First-principles data

HLE17 gives Sr2BiTaO6 (space group #12) (remark: doubtful) an electron effective mass of 0.59 electron masses. optPBE-vdW gives CsRb3I8 (space group #8) (remark: doubtful) an electron effective mass of 0.44 electron masses.